Simulation summary

compound; symmetry; system; theory; remark; result
prereaction complex for the ligand exchange InCl3(g) + SiH2Cl2(g) → InHCl2(g) + SiHCl3(g); -; in the singlet electronic state; r²SCAN-D4//ωB97X-D3(BJ); not checked against measurements; relative enthalpy at 298 K (vs. separated reactants) -33.9 kJ mol⁻¹
gas-phase dissociative electron attachment e⁻ + AlMe2Cl → AlMe2⁻ + Cl; -; -; B2GP-PLYP-D3(BJ)//ωB97X-D3(BJ); not checked against measurements; reaction threshold energy from thermochemistry at 0 K 4.42 eV
gaseous Hguan; -; name: N,N'-diisopropyl-N'',N''-dimethylguanidine; binary-encounter-Bethe (BEB) theory on Hartree-Fock orbitals with an ωB97M-V threshold; not checked against measurements; "kiz (Maxwellian, Te = 2 eV) 6.7e-16 m³/s; kiz (Maxwellian, Te = 3 eV) 5e-15 m³/s; kiz (Maxwellian, Te = 5 eV) 3.3e-14 m³/s; kiz (Maxwellian, Te = 10 eV) 1.8e-13 m³/s"
gas-phase abstraction Ni(tmeda)Cl2 + H → Ni(CH3N(CH2)CH2CH2N(CH3)CH3)Cl2 + H2; -; tmeda: tetramethylethylenediamine; ωB97M-V//ωB97X-D3(BJ); "this method missed its lab check on transition metals' reaction enthalpies; spin-contaminated"; "ΔHr(T = 298 K) -75.9 kJ mol⁻¹; reaction Gibbs energy ΔrG at 100 °C and 1 bar -82.0 kJ mol⁻¹; reaction Gibbs energy ΔrG at 200 °C and 1 bar -83.7 kJ mol⁻¹; reaction Gibbs energy ΔrG at 300 °C and 1 bar -85.4 kJ mol⁻¹; reaction Gibbs energy ΔrG at 400 °C and 1 bar -87.1 kJ mol⁻¹"
Si (silicon); Fd-3m; ordered substitutional alloy with In occupying 1/16 of the Si sites, cell formula Si15In, SG F-43m, charge 0, tensile axis [111], other σij = 0; r2SCAN; -; "stored elastic energy at 15% elongation 184.1 meV per atom; stored elastic energy at 17.5% elongation 239.5 meV per atom; stored elastic energy at 18.8% elongation 267.4 meV per atom; stored elastic energy at 20% elongation 294.1 meV per atom"
amorphous WO3 with 4.1 OH per nm² (a model of tungsten's native oxide); -; "reaction [C2H5O]* + MoO2Cl2 → Cl* + [C2H5O]MoO2Cl at a full inhibitor layer of ethanol (bound by EtOH + OH* → C2H5O* + H2O; 3.4 per nm²), 1.46 nm² cell, gas at 10 Pa"; transition-state theory on ωB97M-V//r²SCAN+rVV10; "not checked against measurements; from a constrained structure, not a true saddle; one patch of a glass that a learned potential made; the products lie above the transition state; with estimated vibrations"; "log₁₀ of the net reaction rate per surface site (s⁻¹) at 250 °C, side reactions ignored -13.8; log₁₀ of the net reaction rate per surface site (s⁻¹) at 400 °C, side reactions ignored -10.8; log₁₀ of the net reaction rate per surface site (s⁻¹) at 550 °C, side reactions ignored -8.8"
NiAl (nickel monoaluminide); Pm-3m; unsupported (111) film with a thickness of 1.07 nm, made, 13 atomic layers thick, Al-terminated top and bottom, top side covered with 7.1 ordered H adatoms per nm², current in the [1-21] direction at 300 K; r2SCAN; not checked against measurements; "width-normalized ballistic conductance 10.2 G₀/nm; ballistic conductance per unit area 0.734 ×10¹⁵ S/m²; ballistic conductance per unit area relative to bulk 0.702; conductivity normalised by its bulk value at the same constant τ 0.516; ballistic conductance relative to the clean film along the same crystal direction 1.08"
alpha-quartz SiO2; P3221; interstitial Si, charge +1, spin 1/2, about C1 symmetry, nucleus: O with 2 Si at 1.59 to 1.60 Å, part of the defect, 3.18 Å from the atom with the most spin; PBEsol on HSE06 geometries; the state is in doubt; "¹⁷O isotropic hyperfine coupling constant -6.34 MHz; oxygen-17 anisotropic hyperfine constant b, defined by A∥ = a + 2b -2.85 MHz; ¹⁷O quadrupole coupling constant -4.56 MHz; Voronoi atomic spin population ρ 0.015 electrons"
Hf(N(CH3)2)2(NH2) adsorbed on Hf/N-terminated HfN(100); -; -; RPBE//rev-vdW-DF2; "the same calculation in rev-vdW-DF2 missed its lab check; the program warned about an electronic state"; formation energy (reference phases: Hf(s), CH4(g), NH3(g), H2(g)) 2.92 eV
D023 InPd3; -; r²SCAN geometry; LAK; -; average carrier speed at the Fermi level 7.30 ×10⁵ m/s
isolated Kr⁰–Ag⁰ atom pair; -; lowest-energy state found, μ > 0 for Ag(δ+) polarity; scalar-relativistic r²SCAN; -; "electric dipole moment μ(r = 2.2 Å) -2.82 D; electric dipole moment μ(r = 2.4 Å) -2.49 D; electric dipole moment μ(r = 2.6 Å) -2.08 D; electric dipole moment μ(r = 2.8 Å) -1.66 D; electric dipole moment μ(r = 3 Å) -1.27 D"
beta-silicon nitride; -; iron interstitial (Fe_{i}), charge -2, spin 1, about Cs symmetry, nucleus: Si with 4 N at 1.71 to 1.79 Å and 1 Fe at 2.35 Å, 2.35 Å from the atom with the most spin; HSE06; -; "Voronoi atomic spin population ρ -0.016 electrons; integrated s spin density inside the atomic PAW sphere -0.001 electrons; integrated p spin density inside the atomic PAW sphere -0.005 electrons; d-orbital spin population in the atom's PAW sphere -0.004 electrons"